Computed values

compound; symmetry; case; functional; result; expt.
tetragonal CsSnI2Br; P4/mmm; Pmmm configuration; DFT-PBEsol; volume per atom 43.4 Å3/atom; -
orthorhombic hafnium silicate (HfSiO4); Ima2; under an applied pressure of 3 GPa; DFT-r2SCAN; "length of lattice vector a 5.588 Å; b-axis lattice constant 10.22 Å; unit cell dimension c 7.771 Å; density 4.048 g cm⁻³; average nearest-neighbour interatomic distance 1.712 Å; mean distance between the hafnium site and the 4 closest atoms 1.915 Å"; HfSiO4 (tetragonal, I41/amd) at ambient pressure: density = 7 g/cm³ (298 K)
rhombohedral ordered Cd0.2Zn0.8Te; R3m; -; Stillinger-Weber (force field); "shear modulus (VRH average) 20.39 GPa; VRH-averaged elastic modulus E 53.88 GPa; C11 83.05 GPa; C12 37.82 GPa; C13 33.38 GPa; C33 77.47 GPa"; -
monoclinic NaSb; P2_1/c; biaxially strained by -1.6% in the (100) plane; RPBE; calculated band gap Eg 0.38 eV; unstrained NaSb (P21/c): band gap = 0.82 eV